First-principles data

ScHfPd2 (P4/mmm) by r2SCAN => real part of the dielectric function at 633 nm -6.5, imaginary permittivity ε″ at 633 nm 6.9
cuprokalininite (copper thiochromite) by r2SCAN => average Bader charge of Cu 0.65 e, average Bader charge of Cr 1.39 e, average Bader charge of S -0.86 e
MgGa2H2F6 (P-3m1) by r2SCAN+rVV10 => principal EFG component Vzz at the Mg site 0.108 ×10²¹ V/m², magnesium electric field gradient (EFG) asymmetry parameter 0.00, magnitude of e²qQ/h at the Mg site 0.519 MHz, maximum magnesium nuclear quadrupole resonance (NQR) frequency 0.156 MHz, principal EFG component Vzz at the Ga site -14.7 ×10²¹ V/m², gallium electric field gradient (EFG) asymmetry parameter 0.00
C10H19N2O5P (P-1) by r2SCAN+rVV10 => average Bader charge of C 0.27 e, average Bader charge of H 0.17 e, average Bader charge of P 3.87 e, average Bader charge of O -1.44 e, average Bader charge of N -1.32 e
Ti3Au4Al (I4/mmm) by r2SCAN => principal EFG component Vzz at the Al site 1.43 ×10²¹ V/m², aluminum electric field gradient (EFG) asymmetry parameter 0.00, magnitude of e²qQ/h at the Al site 5.08 MHz, maximum aluminum nuclear quadrupole resonance (NQR) frequency 1.52 MHz
LiVO2F2 (P21/c) by r2SCAN => conduction-band effective mass along b 1.6 m0, electron effective mass along a direction 2° from [001] 14 m0, electron mass in a direction 2° away from the perpendicular to the b–c plane 23 m0
CsNpTaO6 (Imma) by r2SCAN+U => tantalum 5d occupation number per atom 2.3, occupied Ta 5d band centre relative to the VBM -3.55 eV, oxygen 2p occupation number per atom 4.7, occupied O 2p band centre relative to the VBM -2.14 eV
FePdPtCu (I-4m2) by r2SCAN => elastic modulus c11 273 GPa, elastic modulus c12 149 GPa, elastic modulus c13 179 GPa, elastic modulus c33 242 GPa, elastic modulus c44 112 GPa, elastic modulus c66 104 GPa